compound; system; functional; remark; result
Si dangling bond (backed by two Si and one Ge) with added OH near the interface of HfO2/SiO2 on Si0.75Ge0.25(001) strained to Si; 0.5 Å into the Si0.75Ge0.25 from interface 1, its upper (001) face against SiO2; HISS; "one site in one model; shallow levels aren't counted; a lower structure may be missing"; lowest-energy charge state over the entire Si0.75Ge0.25 bandgap 0.00 e
loss of one F atom from adsorbed SiFI2 to the surface, forming SiI2* and F*, on Si-terminated WSi2(112) in the tetragonal phase; -; harmonic transition-state theory on RPBE//rev-vdW-DF2; a pose with a barely broken bond is lower; lg(k_rev/s⁻¹) at 300 °C, site-normalised, unit coverages 1.9
elementary step CH3CH2CH3* → CH3CHCH3* + H* at the N/Ti-terminated (100) surface of TiN; -; harmonic transition-state theory on RPBE//rev-vdW-DF2; -; "lg(k_rev/s⁻¹) at 300 °C, site-normalised, unit coverages 8.1; log10 of the reactive uptake coefficient per gas-surface collision at T = 300 °C -20.7"
the aqueous reaction H3PO4 + Ge(OH)2(GeH3)2 → P(O)(OH)2(OGe(OH)2(GeH3)) + GeH4; undissociated molecules at 1 mol/L in pure water, no explicit solvent; DLPNO-CCSD(T)/CBS//B3LYP-D4 plus ωB97M-V/SMD solvation; checked against only a few measurements; ΔrG(25 °C) -29.9 kJ mol⁻¹
am-InGaZnO4; "O atom (bonded to 1 In, 1 Ga and 1 Zn; 3.10 Å from the defect) at an O vacancy holding one H (charge +1; as H on metal; the missing O was bonded to 1 Ga and 2 Zn; nearest metals Zn at 1.8 Å, Zn at 2.6 Å, Ga at 3.5 Å, Zn at 3.6 Å and Zn at 3.6 Å)"; DFT (r2SCAN); "such values missed their lab check; a learned potential made the glass; includes a lasting rearrangement of the glass"; "¹⁷O NMR quadrupolar coupling parameter C_Q 4.74 MHz; EFG asymmetry parameter η 0.64"
gaseous NiCl2(PH3); -; PBE0-D3(BJ); a ground state's spin is unsure; "Ni-Cl internuclear separation (center-ligand) 2.120 angstrom; Ni-P internuclear separation (center-ligand) 2.315 angstrom; intrinsic atomic orbital charge on the central Ni 1.06 e; Bader partial charge on the Ni centre 0.96 e"
Co monomer on Mo(110) with a quarter of the first-layer atoms replaced by Si; -; transition-state theory on RPBE with r²SCAN+rVV10's prefactor; "not checked against measurements; functionals disagree on its spin; the added element's arrangement is assumed; the prefactor is assumed, and may be tenfold off"; "exchange rate per path with a surface atom at 25 °C 73 s⁻¹; exchange rate per path with a surface atom at 100 °C 11000 s⁻¹; exchange rate per path with a surface atom at 250 °C 3.3e+06 s⁻¹; exchange rate per path with a surface atom at 400 °C 8e+07 s⁻¹"
gaseous TiH2Cl; name: chlorodihydridotitanium; ωB97X-D3(BJ); -; zero-point vibrational energy (ZPVE) 0.310 eV
a 4-atom Nb cluster on Ru(0001); lowest form found, unreacted with the surface; RPBE; the same calculation in r2SCAN+rVV10 missed its lab check; "energy gain per atom on clustering of isolated adatoms (positive if clustering is favorable) -0.13 eV; detachment energy of one atom to an isolated adatom -0.32 eV; E_f/atom, referenced to the bulk metal 0.13 eV; cohesive energy per atom of the adsorbed cluster, including its bonding to the surface, vs. free atoms (positive = bound) 6.26 eV; ΔE of fission into supported clusters of size 2 and 2 -0.22 eV"
gas-phase dissociative electron attachment e⁻ + AlH2(NHtBu) → AlH(NHtBu) + H⁻; -; CCSD(T)//ωB97X-D3(BJ); not checked against measurements; thermochemical threshold at 0 K 2.92 eV
IrAl(110)/w-AlN(0001)/IrAl(110) heterostructure under short-circuit boundary conditions; 8 cation planes thick, CsCl-type IrAl strained to fit the film, abrupt single-domain model, polarized from bottom to top, with one N moved from the film's outermost layer into the electrode at the bottom interface, one per 83 Å², neutral cell, planes counted from the interface that the polarization points away from; r²SCAN+rVV10; "not checked against measurements; the electrode is strained by up to 5.8%; an electrode reconstructed"; "out-of-plane polar offset Δz(cation–anion) at cation plane 1 0.54 angstrom; out-of-plane polar offset Δz(cation–anion) at cation plane 2 0.59 angstrom; out-of-plane polar offset Δz(cation–anion) at cation plane 3 0.59 angstrom; out-of-plane polar offset Δz(cation–anion) at cation plane 4 0.59 angstrom; out-of-plane polar offset Δz(cation–anion) at cation plane 5 0.59 angstrom; out-of-plane polar offset Δz(cation–anion) at cation plane 6 0.59 angstrom"
O at an interstitial site in amorphous In-Ga-Zn oxide (In:Ga:Zn = 1:3:6 at. ratio); at a site where it rests at charge 0 as a peroxide ion, with O bonded to Zn at 2.04 Å, In at 2.27 Å, Zn at 2.34 Å, and O bonded to Zn at 1.99 Å, Zn at 2.12 Å; DFT (r2SCAN); "a learned potential made the glass; not checked against measurements, and a related check on crystals missed; a single hole may be bound too weakly; one site in one model"; "(0/-) thermodynamic transition level below the conduction band edge 0.93 eV; (-/2-) thermodynamic transition level below the conduction band edge 0.79 eV; (0/-) thermodynamic transition level above the valence band edge 0.42 eV; (-/2-) thermodynamic transition level above the valence band edge 0.56 eV"